{"formula": "cubic MnRh2Ga", "sg": "Fm-3m", "case": "-0.75% uniaxial deformation along [001]", "xc": "HSEsol", "density of states within about 0.2 eV of the Fermi level [states/eV per atom]": 0.282, "spin polarisation near the Fermi level [%]": 13.72, "largest spin moment on one atom [μB]": 4.153, "energy relative to the unstrained cell [meV/atom]": 0.479, "uniaxial stress, positive in tension [GPa]": -1.552}
{"formula": "NiCuSb2", "sg": "P-3m1", "xc": "HSEsol", "density of states within about 0.2 eV of the Fermi level [states/eV per atom]": 0.269, "mean Fermi velocity [10⁵ m/s]": 9.642}
{"formula": "trigonal La2YO3", "sg": "P-3m1", "case": "(0001) biaxial strain, ε = -1.2%", "xc": "DFT-LDA", "density of states within about 0.2 eV of the Fermi level [states/eV per atom]": 0.448, "energy relative to the unstrained cell [meV/atom]": 2.833, "mean in-plane stress, positive in tension [GPa]": -2.351}
{"formula": "orthorhombic HfCrPt4", "sg": "Pmmm", "case": "using the HfMoPt4 cell parameters", "xc": "DFT (PBEsol)", "density of states within about 0.2 eV of the Fermi level [states/eV per atom]": 0.750, "spin polarisation near the Fermi level [%]": 25.30, "largest spin moment on one atom [μB]": 2.159}
{"formula": "hexagonal ReAlB4", "sg": "P6/mmm", "xc": "r2SCAN meta-GGA", "density of states within about 0.2 eV of the Fermi level [states/eV per atom]": 0.305}
{"formula": "tetragonal Hf2Zr2C", "sg": "P4/mmm", "xc": "r2SCAN meta-GGA", "remark": "doubtful", "density of states within about 0.2 eV of the Fermi level [states/eV per atom]": 1.150}
{"formula": "orthorhombic Nb3Pd", "sg": "Cmmm", "xc": "DFT (PBEsol)", "remark": "doubtful", "density of states within about 0.2 eV of the Fermi level [states/eV per atom]": 0.845}
{"formula": "orthorhombic ZrAgInSn", "sg": "Pmmm", "xc": "OFR2", "density of states within about 0.2 eV of the Fermi level [states/eV per atom]": 0.360, "mean Fermi velocity [10⁵ m/s]": 6.247}
{"formula": "tetragonal TiCo2Al2", "sg": "I4/mmm", "case": "at p = 4 GPa", "xc": "optB86b-vdW", "density of states within about 0.2 eV of the Fermi level [states/eV per atom]": 0.916, "spin polarisation near the Fermi level [%]": -24.40, "largest spin moment on one atom [μB]": 1.234}
{"formula": "tetragonal Nb3WMo4", "sg": "P4/mmm", "xc": "rMS-RPBEl", "density of states within about 0.2 eV of the Fermi level [states/eV per atom]": 0.538}
{"formula": "PdNiGe", "sg": "P4/nmm", "xc": "r2SCAN meta-GGA", "density of states within about 0.2 eV of the Fermi level [states/eV per atom]": 0.153}
{"formula": "tetragonal WGe2", "sg": "I4/mmm", "case": "-1% uniaxial deformation along [110]", "xc": "r2SCAN meta-GGA", "density of states within about 0.2 eV of the Fermi level [states/eV per atom]": 0.217, "mean Fermi velocity [10⁵ m/s]": 4.687, "energy relative to the unstrained cell [meV/atom]": 1.954, "uniaxial stress, positive in tension [GPa]": -4.106}
{"formula": "Y2PtP", "sg": "Amm2", "case": "on the lattice of Ca2PtP", "xc": "r2SCAN meta-GGA", "density of states within about 0.2 eV of the Fermi level [states/eV per atom]": 0.429, "mean Fermi velocity [10⁵ m/s]": 3.869, "Drude plasma energy (mean over directions) [eV]": 2.925, "resistivity times mean free path, ρλ (mean over directions) [10⁻¹⁶ Ω m²]": 25.48}
{"formula": "cubic ScPtCoIn", "sg": "F-43m", "xc": "DFT-LDA", "density of states within about 0.2 eV of the Fermi level [states/eV per atom]": 0.592, "mean Fermi velocity [10⁵ m/s]": 3.910, "spin polarisation near the Fermi level [%]": -12.30, "largest spin moment on one atom [μB]": 0.838}
{"formula": "NbCo3Al2", "sg": "P4/mmm", "xc": "HSE06 hybrid DFT", "density of states within about 0.2 eV of the Fermi level [states/eV per atom]": 0.312, "shear modulus (Hill average) [GPa]": 126.3, "Young's modulus (Hill average) [GPa]": 316.6, "elastic constant C11 [GPa]": 371.6, "elastic constant C12 [GPa]": 137.0, "elastic constant C13 [GPa]": 135.3}
{"formula": "cubic NbTa2", "sg": "Fd-3m", "case": "using the ZrTa2 cell parameters", "xc": "r2SCAN meta-GGA", "density of states within about 0.2 eV of the Fermi level [states/eV per atom]": 1.492, "Drude plasma energy (mean over directions) [eV]": 3.208, "resistivity times mean free path, ρλ (mean over directions) [10⁻¹⁶ Ω m²]": 11.42}
{"formula": "eta-AuSn4", "sg": "Ccce", "case": "(010) biaxial strain, ε = +0.8%", "xc": "r²SCAN-L", "density of states within about 0.2 eV of the Fermi level [states/eV per atom]": 0.444}
{"formula": "trigonal Sc3As2S", "sg": "P-3m1", "xc": "mBEEF", "density of states within about 0.2 eV of the Fermi level [states/eV per atom]": 0.303}
{"formula": "rhombohedral MoV2S6", "sg": "R-3", "xc": "optB88-vdW", "density of states within about 0.2 eV of the Fermi level [states/eV per atom]": 0.637}
{"formula": "tetragonal NbCoGa2", "sg": "P4/mmm", "xc": "WC", "density of states within about 0.2 eV of the Fermi level [states/eV per atom]": 0.480, "mean Fermi velocity [10⁵ m/s]": 4.578, "spin polarisation near the Fermi level [%]": 16.20, "largest spin moment on one atom [μB]": 0.407}
{"formula": "trigonal NiCo2Si2", "sg": "P3m1", "case": "using the NiCo2Ge2 cell parameters", "xc": "r²SCAN+rVV10", "density of states within about 0.2 eV of the Fermi level [states/eV per atom]": 0.789}
{"formula": "NbTi2AlB", "sg": "P4/mmm", "case": "on the lattice of HfTi2AlB", "xc": "HSE06 hybrid DFT", "density of states within about 0.2 eV of the Fermi level [states/eV per atom]": 0.475}
{"formula": "tetragonal ScZrRuCo", "sg": "P4mm", "case": "(100)-plane biaxial strain: +2.4%, cell clamped out of plane", "xc": "r2SCAN meta-GGA", "density of states within about 0.2 eV of the Fermi level [states/eV per atom]": 0.415, "mean Fermi velocity [10⁵ m/s]": 3.400, "energy relative to the unstrained cell [meV/atom]": 20.68, "mean in-plane stress, positive in tension [GPa]": 7.973}
{"formula": "Au2MgZnAs2", "sg": "P-4m2", "xc": "rev-vdW-DF2", "density of states within about 0.2 eV of the Fermi level [states/eV per atom]": 0.238}